Calculated properties

Crystal  Space group  Method  Density of states within about 0.4 eV of the Fermi energy [states/eV per atom]
Ba<sub>2</sub>Mg<sub>3</sub>Zr<sub>2</sub>Co<sub>2</sub>  P2/m  DFT-PBEsol  0.879
WMo7N8  Pmm2  DFT-PBEsol  0.404